CuInGa$_{4}$O$_{8}$ (space group F-43m, No. 216), neutral missing Ga atom, relative to the pure elements, supercell of 28 atoms
functional: MACE-MPA-0 (machine-learned potential)
defect formation enthalpy ΔH$_{f}$: 4.62 eV

Hf$_{3}$Se$_{2}$Te$_{4}$ (space group P3m1, No. 156), neutral missing Hf atom (site 2 of 3), relative to the pure elements, supercell of 36 atoms
functional: PET-MAD-S 1.6 (machine-learned potential)
remark: doubtful: it includes the strain energy of another functional's geometry
defect formation enthalpy ΔH$_{f}$: 5.09 eV

Ti$_{2}$Ga$_{5}$ (space group P4/mbm, No. 127), neutral Ti on the Ga site (site 1 of 2), supercell size: 42 atoms, chemical potential limit: Ga-rich
functional: PBEsol
defect formation enthalpy ΔH$_{f}$: 2.59 eV

InSb$_{5}$Te$_{9}$ (space group P3m1, No. 156), neutral missing Te atom (site 5 of 9), relative to the pure elements, supercell of 45 atoms
functional: r2SCAN+D3(BJ)
defect formation enthalpy ΔH$_{f}$: 1.65 eV

RhZn7 (space group Fm-3m), neutral Zn vacancy (next to 2 Rh and 10 Zn), 32-atom cell, Rh-rich
functional: mBEEF
remark: doubtful: it includes the strain energy of another functional's geometry
defect formation enthalpy ΔH$_{f}$: 0.34 eV

Ru$_{3}$IrCu$_{2}$Al$_{6}$ (space group P4/mmm, No. 123), neutral missing Al atom (next to 6 Al, 4 Cu and 4 Ir), relative to the pure elements, supercell of 48 atoms
functional: r2SCAN
defect formation enthalpy ΔH$_{f}$: 1.69 eV

Nb$_{3}$Mo$_{3}$AgAl (space group R3, No. 146), neutral missing Ag atom, relative to the pure elements, supercell of 32 atoms
functional: HSE06
remark: doubtful: it includes the strain energy of another functional's geometry
defect formation enthalpy ΔH$_{f}$: 2.01 eV

K$_{2}$AcBiSe$_{4}$ (space group P2/m, No. 10), neutral Cu at an interstitial site, relative to the pure elements, supercell of 32 atoms
functional: HSE06
remark: doubtful: it includes the strain energy of another functional's geometry
defect formation enthalpy ΔH$_{f}$: 1.32 eV